DFT results

[scalar-relativistic r2SCAN] free pair of neutral neon and strontium atoms, different orbitals for different spins, lowest state found: net number of unpaired spins (0.2 Å apart) = 2, net number of unpaired spins (0.25 Å apart) = 2, net number of unpaired spins (0.7 Å apart) = 2, net number of unpaired spins (0.8 Å apart) = 2, net number of unpaired spins (0.9 Å apart) = 0.00, net number of unpaired spins (1 Å apart) = 0.00